monoclinic NiTa2Se6 [C2/m]
functional: rVV10
mean atomic volume: 22.6 Å³ per atom

tetragonal AgCu3 [P4/nmm], (100) surface, 8.2 Å thick film
functional: r²SCAN
E_vac − EF: 4.35 eV

tetragonal La2PdO2 [I4/mmm]
functional: r²SCAN+D3(BJ)-ATM
mean atomic volume: 20.4 Å³ per atom

triclinic KAsS3 [P1], Se_S (2-fold site), substituted fraction x = 1/18
functional: HSE06
substitutional energy: 0.07 eV

monoclinic In6N2AsPSb2 [Cm]
functional: HSEsol
computed bandgap: 0.00 eV

tetragonal yttrium disilicide, vanadium at the yttrium position, substituted fraction x = 1/10
functional: PBEsol
lattice parameter a: 3.856 Å
c-axis lattice parameter: 14.85 Å
average distance from the dopant site to its 12 nearest neighbors: 2.974 Å
ΔV/V (per-atom volumes): -1.730 %

B3NPAs [Cm]
functional: SG4
near-Fermi-level density of states (DOS, window half-width ≈ 0.2 eV): 0.086 states/eV per atom

orthorhombic NbWS3Te [Pmm2]
functional: r²SCAN+rVV10
near-Fermi-level density of states (DOS, window half-width ≈ 0.4 eV): 0.408 states/eV per atom